DFT results

| Crystal | Space group | Method | Result |
|---|---|---|---|
| MgCdTe2 | P3m1 | r²SCAN+rVV10 | 4d-projected electron count per Cd site in the occupied bands 10; Cd 4d-band center vs. VBM (occupied states) -8.08 eV; 5s-projected electron count per Te site in the occupied bands 1.9; Te 5s-band center vs. VBM (occupied states) -10.51 eV; 5p-projected electron count per Te site in the occupied bands 5.2; Te 5p-band center vs. VBM (occupied states) -1.78 eV |
| Co6Nb5Ta2 | R-3m, No. 166 | r2SCAN | 5d-projected electron count per Ta site in the occupied bands 4.0; mean energy of the filled tantalum 5d states measured from the Fermi level -2.36 eV; 4d-projected electron count per Nb site in the occupied bands 4.3; mean energy of the filled niobium 4d states measured from the Fermi level -2.37 eV; 3d-projected electron count per Co site in the occupied bands 7.8; mean energy of the filled cobalt 3d states measured from the Fermi level -2.30 eV |
| Pr3Al4Si6 | P-3m1 | r2SCAN | 5d-projected electron count per Pr site in the occupied bands 2.3; mean energy of the filled praseodymium 5d states measured from the Fermi level -2.69 eV; 3p-projected electron count per Al site in the occupied bands 1.9; mean energy of the filled aluminum 3p states measured from the Fermi level -4.83 eV; 3p-projected electron count per Si site in the occupied bands 3.0; mean energy of the filled silicon 3p states measured from the Fermi level -3.47 eV |
| Cu3Pt2Zn | Cmmm, No. 65 | r2SCAN | 5d-projected electron count per Pt site in the occupied bands 9.3; mean energy of the filled platinum 5d states measured from the Fermi level -3.29 eV; 3d-projected electron count per Cu site in the occupied bands 9.8; mean energy of the filled copper 3d states measured from the Fermi level -2.70 eV; 3d-projected electron count per Zn site in the occupied bands 10; mean energy of the filled zinc 3d states measured from the Fermi level -7.47 eV |
| Cs2ScGaTe4 | Fddd | r²SCAN+rVV10 | 4p-projected electron count per Ga site in the occupied bands 2.0; 5s-projected electron count per Te site in the occupied bands 1.8; Te 5s-band center vs. VBM (occupied states) -10.26 eV; 5p-projected electron count per Te site in the occupied bands 4.7; Te 5p-band center vs. VBM (occupied states) -1.55 eV |
| Pr3Pd6Sb5 | Pmmn | r2SCAN | 5p-projected electron count per Sb site in the occupied bands 3.5; mean energy of the filled antimony 5p states measured from the Fermi level -3.38 eV |
| STi2 | Pnma, No. 62 | r2SCAN | 3d-projected electron count per Ti site in the occupied bands 3.1; mean energy of the filled titanium 3d states measured from the Fermi level -2.02 eV; 3p-projected electron count per S site in the occupied bands 4.5; mean energy of the filled sulfur 3p states measured from the Fermi level -6.42 eV |
| HfMg3Pt4 | Pmma, No. 51 | r2SCAN | 5d-projected electron count per Hf site in the occupied bands 3.1; mean energy of the filled hafnium 5d states measured from the Fermi level -3.55 eV; 5d-projected electron count per Pt site in the occupied bands 9.2; mean energy of the filled platinum 5d states measured from the Fermi level -3.71 eV |
| AgPd2Sc2 | P4/mbm, No. 127 | r2SCAN | 3d-projected electron count per Sc site in the occupied bands 1.7; mean energy of the filled scandium 3d states measured from the Fermi level -2.42 eV; 4d-projected electron count per Pd site in the occupied bands 9.3; mean energy of the filled palladium 4d states measured from the Fermi level -3.67 eV; 4d-projected electron count per Ag site in the occupied bands 9.8; mean energy of the filled silver 4d states measured from the Fermi level -4.88 eV |
| B3Rh4Zn | Pmmm, No. 47 | r2SCAN | 4d-projected electron count per Rh site in the occupied bands 8.2; mean energy of the filled rhodium 4d states measured from the Fermi level -3.47 eV; 3d-projected electron count per Zn site in the occupied bands 10; mean energy of the filled zinc 3d states measured from the Fermi level -7.52 eV; 2p-projected electron count per B site in the occupied bands 2.3; mean energy of the filled boron 2p states measured from the Fermi level -4.71 eV |
| Ba2Ga4GeZn3 | P-4m2, No. 115 | r2SCAN | 4p-projected electron count per Ga site in the occupied bands 2.8; mean energy of the filled gallium 4p states measured from the Fermi level -2.55 eV; 4s-projected electron count per Ge site in the occupied bands 1.4; mean energy of the filled germanium 4s states measured from the Fermi level -8.39 eV; 4p-projected electron count per Ge site in the occupied bands 3.0; mean energy of the filled germanium 4p states measured from the Fermi level -3.28 eV |
| AlLa3MgTe7 | P6_3, No. 173 | r²SCAN+rVV10 | 5p-projected electron count per Te site in the occupied bands 4.6; Te 5p-band center vs. VBM (occupied states) -2.06 eV |